Simulation summary

formula, system, method, remark, total electron-impact ionization cross section at 70 eV [Å²], total electron-impact ionization cross section at 100 eV [Å²], total electron-impact ionization cross section at 200 eV [Å²], total electron-impact ionization cross section at 500 eV [Å²], total electron-impact ionization cross section at 1000 eV [Å²]
gaseous GaH(NH2), name: amidohydridogallium, binary-encounter-Bethe (BEB) theory on G0W0 levels//ωB97X-D3(BJ), not checked against measurements, 6.71, 6.52, 5.35, 3.37, 2.15
gaseous GaMe2(NC4H8), name: dimethyl(pyrrolidino)gallium, binary-encounter-Bethe (BEB) theory on G0W0 levels//ωB97X-D3(BJ), not checked against measurements, 23.4, 22.7, 18.2, 10.9, 6.68
gaseous VO2, name: vanadium dioxide, binary-encounter-Bethe (BEB) theory on G0W0 levels//ωB97X-D3(BJ), not checked against measurements, 7.35, 7.48, 6.45, 4.08, 2.55
gaseous cyclohexanone, -, binary-encounter-Bethe (BEB) theory on G0W0 levels//ωB97X-D3(BJ), not checked against measurements, 16.8, 16.5, 13.3, 7.88, 4.80
gaseous MoCl(CO)3, name: tricarbonylchloromolybdenum, binary-encounter-Bethe (BEB) theory on G0W0 levels//ωB97X-D3(BJ), not checked against measurements, 17.6, 17.5, 14.3, 8.67, 5.32
gaseous RhH(PF3)2, name: hydridobis(trifluorophosphine)rhodium, binary-encounter-Bethe (BEB) theory on G0W0 levels//ωB97X-D3(BJ), not checked against measurements, 18.3, 18.9, 16.6, 10.6, 6.64
gaseous Ti(NH2)4, name: tetraamidotitanium, binary-encounter-Bethe (BEB) theory on G0W0 levels//ωB97X-D3(BJ), not checked against measurements, 16.2, 15.9, 12.8, 7.61, 4.63
gaseous Sc(SiH3)Cl2, name: dichloro(silyl)scandium, binary-encounter-Bethe (BEB) theory on G0W0 levels//ωB97X-D3(BJ), not checked against measurements, 15.4, 14.5, 11.0, 6.23, 3.72
gaseous BH2(CO), name: carbonyldihydridoboron, binary-encounter-Bethe (BEB) theory on G0W0 levels//ωB97X-D3(BJ), not checked against measurements, 5.61, 5.56, 4.52, 2.72, 1.66
gaseous Li(OH), name: hydroxolithium, binary-encounter-Bethe (BEB) theory on G0W0 levels//ωB97X-D3(BJ), not checked against measurements, 4.57, 4.45, 3.59, 2.15, 1.31
gaseous ZnH(tBu), name: (tert-butyl)hydridozinc, binary-encounter-Bethe (BEB) theory on G0W0 levels//ωB97X-D3(BJ), not checked against measurements, 15.3, 15.0, 12.3, 7.54, 4.71
gaseous AlMe(NMe2)2, name: bis(dimethylamido)(methyl)aluminium, binary-encounter-Bethe (BEB) theory on G0W0 levels//ωB97X-D3(BJ), not checked against measurements, 23.8, 23.0, 18.0, 10.4, 6.27